formula	case	functional	remark	result
β-phase Si3N4 (0001) surface with areal densities of 6.0 NH2/nm² and 6.0 NH/nm²	band of the C-H stretch of CH2 bonded to C and N (mixed with the symmetric C-H stretch of CH3 bonded to N; the lower in wavenumber of 2 such; 2 modes per cell) at the reacting site before the step N-Hf(NH2)(NEtMe)2* + NH3 → N-Hf(NH2)2(NEtMe)* + HNEtMe (earlier: Hf(NEtMe)4 binds at N-H and loses NEtMe as HNEtMe, then NH3 replaces the grafted group's NEtMe with NH2, releasing HNEtMe), 1.5 nm² cell	rev-vdW-DF2	-	average bond length for the stretching mode 1.115 Å
α-cristobalite SiO2(101) slab bearing 4.9 single silanols (≡Si-OH) per square nanometer of surface	band of the Si-O stretch of OH bonded to Si (mixed with the bend of OH bonded to Si; motion of the slab's own bonds; 6 modes per cell) at the reacting site before the step O-H* + SiMe3(NMe2) → O-SiMe3* + HNMe2, 1.6 nm² cell	rev-vdW-DF2	-	average bond length for the stretching mode 1.645 Å
clean 2×1-reconstructed Si(001) surface	band of the Si-O stretch of OH bonded to Si (mixed with the motion of the slab's own bonds; bend of OH bonded to Si; one mode per cell) at the reacting site after the step H2O(g) → OH* + H* (at the two atoms of one dimer (bare Si and bare Si)), 2.4 nm² cell	rev-vdW-DF2	the product may have lower forms	average bond length for the stretching mode 1.675 Å
a-InGaZnO4 surface at a coverage of 6.9 OH/nm²	band of the Si-H stretch of SiH2 bonded to two O (the higher in wavenumber of 2 such; one mode per cell) at the reacting site after the step O-H* + O-SiH2(NEt2)* → (O)2SiH2* + HNEt2 (earlier: SiH2(NEt2)2 binds at O-H and loses NEt2 as HNEt2), 1.2 nm² cell	rev-vdW-DF2	one small patch, and a learned potential made the glass; the product may have lower forms	average bond length for the stretching mode 1.493 Å
hydroxylated hexagonal La2O3(0001) at a coverage of 10.0 OH per nm²	band of the O-H stretch of weakly hydrogen-bonded OH bonded to three La (the higher in wavenumber of 2 such; 2 modes per cell) at the reacting site before the step O-H* + MoO2Cl2 → O-MoO2Cl* + HCl, 1.2 nm² cell	r2SCAN+rVV10	one of several forms of this termination	average bond length for the stretching mode 0.962 Å; Cartesian interatomic force constant along the bond 49.3 eV/Å²; H···O hydrogen-bond length 2.44 Å
a-HfO2 surface at a coverage of 6.7 OH/nm²	band of the antisymmetric C-H stretch of CH3 bonded to Si (6 modes per cell) at the reacting site after the step O-H* + SiMe3(NMe2) → O-SiMe3* + HNMe2, 1.2 nm² cell	r2SCAN+rVV10	one small patch, and a learned potential made the glass; the product may have lower forms	average bond length for the stretching mode 1.095 Å; Cartesian interatomic force constant along the bond 29.8 eV/Å²
adsorbate-free Mo(110)	band of the C-C stretch of CH3 bonded to C (mixed with the rock of CH3 bonded to C; the 2nd highest in wavenumber of 3 such; one mode per cell) at the reacting site after the step SiH3(NiPr2) → SiH3* + NiPr2*, 1.1 nm² cell	rev-vdW-DF2	the product may have lower forms	average bond length for the stretching mode 1.532 Å
Ge(100)-(2×1), with one SH and one H on each dimer, and every SH on the same side of the row	band of the Ge-S stretch of SH bonded to Ge (3 modes per cell) at the reacting site before the step S-H* + Hf(NMe2)4 → S-Hf(NMe2)3* + HNMe2, 1.3 nm² cell	r2SCAN+rVV10	-	average bond length for the stretching mode 2.248 Å; Cartesian interatomic force constant along the bond 10.1 eV/Å²
bare α-Al2O3(0001)	band of the antisymmetric Al-O stretch of O bonded to three Al and Mo (mixed with the Al-F stretch of F bonded to Al and Mo; the lower in wavenumber of 2 such; one mode per cell) at the reacting site after the step MoF6 → MoF5* + F*, 1.4 nm² cell	rev-vdW-DF2	the product may have lower forms	average bond length for the stretching mode 1.864 Å